We ran ωB97M-V/SMD//B3LYP-D4 with no outer waters on [ScF2(H2O)4]⁺(aq) (octahedral, S = 0) and found that its lowest Wiberg bond order from Sc to F is 0.67, its highest Wiberg bond order from Sc to F is 0.68, its lowest Wiberg bond order from Sc to water is 0.28 and its highest Wiberg bond order from Sc to water is 0.34.